We ran DFT (r2SCAN) on Al4Fe2IrRh in P4/mmm and found that its D(E) averaged from about 0.2 eV below to about 0.2 eV above E_F is 0.555 states/eV per atom.